Calculated properties

Formula & Space group & System & Method & Result \\
\hline
B2 AlPt & - & - & DFT (PBEsol) & DOS within ~0.2 eV of E$_{F}$ 0.335 states/eV per atom; mean Fermi velocity ⟨v$_{F}$⟩ 9.380 10⁵ m/s \\
NNbO & I4$_{1}$md & uniaxial strain ∥ [110]: +2%, transverse dimensions constant & DFT (PBE) & ⟨d$_{NN}$⟩ 1.943 angstrom; min. Nb–1NN distance 1.919 angstrom; distance from Nb to its farthest first-shell neighbor 2.100 angstrom \\